Simulation summary

Formula; Space group; System; Functional; Remark; Result
PbZnSe2; P4/mmm, no. 123; -; rSCAN; -; D(E) averaged from about 0.4 eV below to about 0.4 eV above EF 0.202 states/eV per atom
(11-20) SnInSc4C2 surface; P-6m2, no. 187; t_film = 6.6 Å; PBEsol; -; E_surf 1.5 J/m^2
FeNi; P2/m, no. 10; -; PBEsol+DMFT; -; "largest persistent d-electron local moment in the paramagnet 1.949 μ_B; maximum instantaneous local moment of a d shell 2.441 μ_B"
Y5Sb3; P63/mcm, no. 193; lutetium substitutional on yttrium (Lu(Y)) (15-fold site), 1 out of 20; r2SCAN+rVV10; -; D(E) averaged from about 0.4 eV below to about 0.4 eV above EF 0.705 states/eV per atom
monoclinic barium bismuthate; C2/m, no. 12; molybdenum substitutional on bismuth (Mo(Bi)) (site 1 of 2), 1 out of 6; HSE06; doubtful: it includes the strain energy of another functional's geometry; substitution energy E_sub -4.3 eV
FeNi5; Pmmm; -; PBEsol; -; "lattice constant a 2.459 Å; unit-cell edge length b 3.475 Å; cell length c 7.381 Å; density 9.196 g/cm3; average nearest-neighbor distance 2.453 Å; smallest interatomic separation 2.451 Å"
AlZr3N; Cmcm, no. 63; -; PBEsol; -; D(E) averaged from about 0.4 eV below to about 0.4 eV above EF 0.614 states/eV per atom
Sc2CF2; P-3m1; sheet, 4 layers; LDA; -; CBM depth below vacuum 4.5 eV
Au7Pd; Fm-3m, no. 225; cadmium substitutional on palladium (Cd(Pd)), 1 out of 4; PBEsol; -; D(E) averaged from about 0.4 eV below to about 0.4 eV above EF 0.300 states/eV per atom
Lu2S2Te; Immm; (010) surface, 7.8 Å film; PBEsol; -; CBM depth below vacuum 3.7 eV
HfGaS; P4/nmm; neutral S vacancy, 48-atom cell, from the pure elements; HSE06; doubtful: it includes the strain energy of another functional's geometry; defect formation energy 4.1 eV
LaCrS3; Pnma; (001) surface, 6.5 Å film; optB88-vdW; -; theoretical E_gap 0.8 eV
marcasite-type ruthenium dinitride; -; nickel substitutional on ruthenium (Ni(Ru)), 1 out of 8; r2SCAN+rVV10; -; substitution energy E_sub 0.1 eV
Zn3CdSe4; Amm2; -; r2SCAN; -; "E_onset (α = 10 μm⁻¹) 3.231 eV; RI at 193 nm 2.380; k at 193 nm 1.718"
(001) Nb4O5 surface; P42/nmc, no. 137; t_film = 4.8 Å; PBEsol; -; work function φ 4.0 eV
GaAlAu2Zr2; P-4m2, no. 115; -; MACE-MPA-0 (machine-learned potential); -; "polycrystalline shear modulus in the Voigt-Reuss-Hill approximation 39.78 GPa; Hill-averaged Young's modulus 106.2 GPa; excess enthalpy over a mechanical mixture of F-43m ZrAuGa and F-43m ZrAuAl -0.937 meV atom⁻¹; Poisson's ratio (Voigt–Reuss–Hill average) 0.335; speed of sound (longitudinal, polycrystalline) 4.261 km s⁻¹; transverse acoustic velocity vT in polycrystalline form 2.123 km s⁻¹"
titanium trisulfide (TiS3); P21/m, no. 11; lithium substitutional on sulfur (Li(S)) (site 3 of 3), 1 out of 24; r2SCAN+rVV10; -; "net spin magnetization integrated over the cell 1 μ_B; maximum spin magnetic moment on a single atom 0.290 μ_B"
ScNbP; Pnma; -; PET-OMat-S (machine-learned potential); without LO-TO splitting; highest Γ-point phonon frequency 372 1/cm
YLa2Sb2; P4/mbm, no. 127; neutral antimony vacancy defect (Vac(Sb)), 30-atom supercell; r2SCAN; -; "mean outward relaxation of the nearest neighbours around the defect -0.010 Å; largest atomic shift in the host crystal 0.114 Å"
Mo6Ti; Fmmm, no. 69; -; HSEsol; -; theoretical E_gap 0.0 eV
HgMgS2; R-3m, no. 166; neutral interstitial sulfur (S(i)), 28-atom supercell; r2SCAN; -; largest atomic shift in the host crystal 1.009 Å
(100) NiRu2Mo surface; Imm2, no. 44; t_film = 4.1 Å; r2SCAN+rVV10; -; theoretical E_gap 0.0 eV
Zr2CoPt; Pmc21; -; r2SCAN; -; elastic Debye temperature θD 261.9 K
W7Cr6; R-3m; -; BEEF-vdW; -; D(E) averaged from about 0.4 eV below to about 0.4 eV above EF 1.038 states/eV per atom